Computed values

c-Si, Pt-Li pair (Pt_Si–Liᵢ), charge 0, spin 1/2, about C1 symmetry, nucleus: Si with 1 Pt at 2.35 Å, 3 Si at 2.35 to 2.39 Å and 1 Li at 2.66 Å, 2.35 Å from the atom with the most spin by DD-PBE0 on HSE06 geometries (remark: the ground state is unsure) => spin density integrated over the atom's Voronoi cell 0.120 electrons
hexagonal La₂O₃, N-H pair (N_O–Hᵢ), charge -1, spin 1/2, on the O site with 6 La at a mean 2.73 Å, about C3v symmetry, nucleus: La with 6 O at 2.36 to 2.78 Å, 1 H at 2.38 Å and 1 N at 2.83 Å, 2.38 Å from the atom with the most spin, mean of 3 alike by HSE (remark: this charge is never the stable one) => spin density integrated over the atom's Voronoi cell 0.061 electrons, site-projected net spin of p character (PAW sphere) 0.003 electrons, d-projected spin magnetization within the atom's PAW sphere 0.035 electrons, f component of the site's PAW-sphere spin magnetisation 0.011 electrons
rutile SnO2 (P42/mnm), Rh on Sn's site, charge +1, spin 1, about D2h symmetry, nucleus: Sn with 6 O at 2.05 to 2.14 Å, 3.72 Å from the atom with the most spin, mean of 4 alike by HSE => spin density integrated over the atom's Voronoi cell 0.000 electrons, PAW-sphere s spin population of the atom -0.001 electrons, site-projected net spin of p character (PAW sphere) -0.001 electrons, d-projected spin magnetization within the atom's PAW sphere 0.001 electrons
monoclinic ZrO₂ (P2₁/c, #14), Ta-Y pair (Ta_Zr–Y_Zr), charge -1, spin 1/2, about C1 symmetry, nucleus: Zr with 7 O at 2.01 to 2.31 Å, 3.93 Å from the atom with the most spin by DD-PBE0 on HSE06 geometries => spin density integrated over the atom's Voronoi cell 0.026 electrons